Simulation summary

P4O6S4 in No. 120 | r2SCAN+rVV10 | main component V_zz of the EFG tensor at P -8.69 ×10²¹ V/m² | quadrupole asymmetry parameter for phosphorus 0.03 | main component V_zz of the EFG tensor at S 17.9 ×10²¹ V/m² | quadrupole asymmetry parameter for sulfur 0.04 | magnitude of the S quadrupole coupling constant 30.1 MHz | S NQR frequency ν_NQR (highest line) 15.0 MHz
intermetallic NiIr3 in No. 166 | r2SCAN meta-GGA | mean interband ε″ (800–2500 nm) 80
FrAuUTe3 (francium gold uranium telluride) in No. 63 | r2SCAN+rVV10 | spacing between the uppermost valence band and the next one of like spin 0.00 eV
V2SbO6 in No. 102 | HSE06 hybrid DFT | computed minimum direct band gap 1.82 eV